Pb₄SSe₂Te (P2/m), +0.8% biaxial strain in the (001) plane by r²SCAN (remark: without LO-TO splitting) -> maximum zone-center phonon frequency (no LO-TO splitting) 162 cm⁻¹